DFT results

compound; symmetry; system; functional; remark; result; lab value
Y2SbSe; R-3m; -; PET-OMat-S (machine-learned potential); -; volume 27.0 Å3/atom; -
Fe2As2O7; C2/m; on the lattice of Fe2P2O7; LDA+SOC; -; "DOS near E_F (about ±0.4 eV) 0.572 states/eV per atom; maximum spin magnetic moment on a single atom 3.535 μ_B; highest atom-resolved orbital moment m_L in absolute value 0.079 μ_B"; -
YFe₂Ge₂; I4/mmm, tetragonal; -; r²SCAN+SOC; -; net spin moment 0.91 μB/atom; -
PbSn₃Te₂Se₂; Cmmm, orthorhombic; -; MACE-MPA-0 (machine-learned potential); -; Debye temperature Θ_D from the average sound velocity 183.8 K; -
ordered Cd₀.₅Hg₀.₅S₀.₇₅Se₀.₂₅; Pmm2, orthorhombic; -; PET-MAD-S 1.6 (machine-learned potential); -; volume 26.6 Å3/atom; -
KNaCdTe₂; I-4m2, tetragonal; -; LDA; -; softest optical mode frequency at q = 0 (negative if unstable) 57.87 cm^-1; -
TiGeO₄; P2/c, monoclinic; -; r²SCAN; -; volume 9.7 Å3/atom; -
B20 nickel monosilicide; P2₁3, cubic; +2.4% uniaxial strain along [001]; HSE; -; theoretical energy band gap 0.00 eV; unstrained NiSi (Pnma): band gap 0 eV (metallic, no gap)
V₂Rh₂ZnIn; P4mm, tetragonal; -; optPBE-vdW; doubtful; DOS near E_F (about ±0.4 eV) 0.863 states/eV per atom; -
ordered Ba₀.₅Sr₀.₅SeO₄; R-3, rhombohedral; -; HSE; -; conduction-band effective mass 0.50 m_0; -
ordered Mg₀.₂Zn₀.₈O; C2/m, monoclinic; -; r²SCAN; without LO-TO splitting; ω_max(Γ) 530 cm^-1; -
Ag₇P; Fm-3m, cubic; -; MS2; doubtful: it includes the strain energy of another functional's geometry; E_form 0.14 eV atom⁻¹; -